amorphous InGaZnO4, Ga atom (bonded to 5 O at 1.86 to 2.00 Å), defect-free, quenched sample 5 by LAK on r2SCAN geometries (remark: such values missed their lab check; a learned potential made the glass) -> quadrupole coupling C_Q of ⁷¹Ga 24.8 MHz